Simulation summary

LAK on r²SCAN geometries run on amorphous Ga-Zn mixed oxide with a molar Ga-to-Zn ratio of 2:1, Ga atom (bonded to 5 O; 3.46 Å from the defect) at an O vacancy holding two H (charge 0; as two H on metals; the missing O was bonded to 2 Ga and 2 Zn; nearest metals Zn at 1.7 Å, Ga at 2.0 Å, Ga at 2.2 Å, Zn at 2.4 Å and Zn at 3.5 Å) (remark: such values missed their lab check; a learned potential made the glass) finished: NQCC C_Q for Ga-71 = -7.9 MHz
ωB97M-V/SMD//B3LYP-D4 run on aqueous cleavage of the Si-O bond of SiF-O at a corner of the prism Si6O9, on the edge between its two triangles, whose other corners bear H (a cluster model of SiO2) by F⁻, with 3 extra explicit water molecules and 1 M etchant, via an associative route (remark: this method missed its lab check; the change with temperature is unreliable) finished: effective activation Gibbs energy at 80 °C (maximum rise above the lowest preceding minimum, reactants included) = 61.7 kJ mol⁻¹, log10 of the Eyring rate constant per bond (s⁻¹) at 80 °C and 1 M etchant = 3.7
r²SCAN-D4//ωB97X-D3(BJ) run on ion-pair process e⁻ + Cr(CO)4(PF3) → [Cr(CO)3(PF3)]⁻ + [CO]⁺ + e⁻ (gas phase) (remark: not checked against measurements) finished: 0 K thermochemical threshold energy = 13.56 eV
r2SCAN meta-GGA run on Ru substituting for Al at the coincidence interface of RuAl(110) with Si-terminated 3C-SiC(111), one antisite atom per 1.64 nm², matched at 13:20 surface cells, rotated by 16.1°, SiC strained by 0.8% and -1.3% (remark: not checked against measurements; an idealized interface, with no sites tried inside the SiC; the host has moments that may be an artifact; includes a transfer of charge that parted faces wouldn't have) finished: free-surface segregation energy from a substitutional site in bulk RuAl (negative if bound) (antisite atom on the SiC fracture surface) = 1.26 eV
harmonic transition-state theory on r²SCAN+rVV10//rev-vdW-DF2 run on SiHCl2–H bond-breaking step SiH2Cl2* → SiHCl2* + H* on Si-terminated Mo3Si(110) with 3.7 N(CH3)2 nm⁻² preadsorbed, 1.35 nm² surface supercell (remark: the same calculation in rev-vdW-DF2 missed its lab check on clean surfaces' barriers; the layer rearranges into a higher form than its reference, and a lower one may exist; the search may have missed a lower arrangement of the layer) finished: 200 °C forward rate constant, log10(k/s⁻¹) = 10.2, 300 °C forward rate constant, log10(k/s⁻¹) = 10.7, 400 °C forward rate constant, log10(k/s⁻¹) = 11.1, log10 of the reverse reaction rate per site in s⁻¹ at unit coverages and 300 °C = 12.5, log10(sr) at 300 °C, with sr the reactive sticking coefficient without blocking by the layer = 0.0
HSE06 on r²SCAN geometries run on gallium arsenide GaAs (space group F-43m), As-on-Ga antisite at the As core of a Lomer dislocation, Burgers vector 1/2⟨110⟩, line along ⟨110⟩, glide plane (001), core structure: 5/7 ring, one defect per 16.0 Å of line (remark: the same calculation in r2SCAN missed its lab check in Si; the crystal between the cell's cores is strongly sheared) finished: binding energy to the dislocation (positive = attractive) at a Fermi level 0.28 eV above the VBM = 0.26 eV, binding energy to the dislocation (positive = attractive) at a Fermi level 0.69 eV above the VBM = 0.89 eV
HSE06 on r²SCAN+rVV10 geometries run on polar orthorhombic Hf0.5Zr0.5O2 (space group 29) with cation-site Sc at 12.5% and compensating O vacancies on 3.12% of the O sublattice, film orientation (001), biaxial strain 0%, one Hf14Zr14Sc4O62 SQS, switching path: uniform, via Pbcm, oxygen through the cation planes finished: theoretical band gap (at the transition state) = 4.67 eV
PBEsol in Quantum ESPRESSO on r²SCAN+rVV10 geometries run on wurtzite-type Al0.67Sc0.33N(0001) capacitor with V-terminated VN(111) electrodes at zero bias, 8 cation planes in the film, cation-ordered with zigzag chains of the minority species, lattice mismatch taken up by straining the rock-salt VN, sharp-interface monodomain model (remark: not checked against measurements; an electrode reconstructed) finished: out-of-plane E-field in the film (negative if depolarizing) = 4.0 MV/cm
HSE06 on r²SCAN+rVV10 geometries run on isolated slab with 8 metal-atom layers built from bulk ferroelectric Pca21 Hf0.5Zr0.5O2 in the (101) orientation, polar axis c, Hf and Zr in alternating planes, +1.5% biaxial strain, 1 × (OH⁻ on the positive face and H⁺ on the negative face) per 38 Å² cell (remark: this method missed its lab check; sensitive to the arrangement of H; the k-mesh can miss a band edge) finished: IE from the bulk valence band edge (P⁺ face) = 8.27 eV, ionization energy from the bulk VBM at the negative polar surface = 6.52 eV
r²SCAN+rVV10//rev-vdW-DF2 run on reaction TaCp2* + H* → Ta(Cp)* + CpH* on N-terminated ε-TaN(10-11) (remark: this method puts whole depositions too far uphill) finished: ΔE of reaction with adsorbates at infinite separation = 0.44 eV
r²SCAN with half a core hole run on amorphous In-Ga-Zn oxide (In:Ga:Zn = 2:3:1), O atom (of those within 4 Å) whose 1s level changes most at an O vacancy (charge 0) (remark: such values missed their lab check; a learned potential made the glass; some sites may ionize in a larger cell; some sites include a lasting rearrangement of the glass) finished: site-averaged oxygen K-edge X-ray absorption onset for the 3 atoms bound to 3 indium and 1 zinc (taken at 0.25 Mb after 1 eV broadening and calibration to the experimental peak of ZnO) = 531.08 eV, site-averaged oxygen K-edge X-ray absorption onset for the 5 atoms bound to 1 indium and 2 gallium (taken at 0.25 Mb after 1 eV broadening and calibration to the experimental peak of ZnO) = 531.68 eV, photon energy at which the O K-edge absorption cross-section rises to 0.25 Mb (mean of the 4 sites where the absorber is bonded to 1 In, 1 Ga and 1 Zn, 1 eV broadening, calibrated on the experimental ZnO peak) = 531.55 eV, O K-edge NEXAFS centroid position (528 to 548 eV, broadened by 1 eV, energy axis calibrated on the experimental ZnO peak, mean of 32 absorbing sites) = 538.71 eV, lowest of 32 site-resolved oxygen K-edge absorption centroids (taken from 528 to 548 eV, spectra broadened by 1 eV and calibrated to the experimental ZnO peak) = 538.08 eV, O K-edge XANES centroid energy (max. of 32 sites, range 528–548 eV, broadening 1 eV, calibrated to the expt. ZnO peak) = 539.60 eV
PBE0-D3(BJ) on r²SCAN+rVV10 geometries run on H-containing amorphous SiOCN (11 at.% H, simulated as Si40O40N18C10H14), reaction Si-N + HBr → Si-Br + H-N of one molecule with one Si-N bond, one site chosen for a low TS energy: bond length 1.69 Å, Si under attack bound to 2 O and 2 N, departing N bound to 1 H and 2 Si at 117° and 135° from the bond (remark: the glass is a bond-switching model; the attacked bond doesn't fully break) finished: theoretical HOMO–LUMO gap of the product cell at Γ = 6.25 eV
rev-vdW-DF2 run on NiCp2 adsorbed on Ir(111), with a quarter layer of O in fcc hollows (2×2), molecular adsorption, coverage 0.98 nm⁻² (remark: partly dissociated, with a bond stretched by over 18%) finished: shortest Ni-Ir bond length between adsorbate and surface = 2.49 Å
r2SCAN meta-GGA run on amorphous In-Ga mixed oxide with a molar In-to-Ga ratio of 1:2, O atom (bonded to 2 In and 2 Ga; 3.86 Å from the defect) at interstitial H (charge +1; as a hydroxyl; nearest metals Ga at 2.2 Å, Ga at 2.4 Å, Ga at 2.7 Å, Ga at 2.7 Å and Ga at 2.8 Å) (remark: such values missed their lab check; a learned potential made the glass; includes a lasting rearrangement of the glass) finished: ¹⁷O quadrupolar coupling constant C_Q = -2.62 MHz, electric field gradient asymmetry parameter = 0.56
r2SCAN meta-GGA run on amorphous In-Ga mixed oxide with a molar In-to-Ga ratio of 1:5, Ga atom (bonded to 4 O; 3.00 Å from the defect) at interstitial H (charge -1; as H on metal; nearest metals Ga at 1.6 Å, Ga at 2.3 Å, Ga at 2.4 Å, Ga at 2.8 Å and Ga at 3.0 Å) (remark: such values missed their lab check; a learned potential made the glass; usually not the lowest form at this charge) finished: NQCC C_Q for Ga-71 = -20.3 MHz, electric field gradient asymmetry parameter = 0.85
ωB97M-V with measured sublimation enthalpies run on deposition of solid W from gaseous W(CH3)6 and HCHO by W(CH3)6 + 3 HCHO → W + 3 CO + 6 CH4, with all other species gaseous (remark: this method missed its lab check) finished: ΔrH(298 K) = -7.54 eV